Calculated properties

PbSSeSn (space group Pm, #6), freestanding sheet, 2 layers
functional: DFT (LDA)
remark: doubtful
electron affinity: 5.04 eV

HfSSe (space group C2/c, #15), freestanding sheet, 1 layer
functional: DFT-r2SCAN
VBM depth below vacuum: 6.21 eV

Ga2InS2Se (space group Cm, #8)
functional: r2SCAN-L
remark: doubtful: it includes the strain energy of another functional's geometry
E_f: -0.65 eV atom⁻¹

Hf2Zr2NbN5 (space group Imm2)
functional: DFT-PBEsol
atomic volume: 11.4 Å³/atom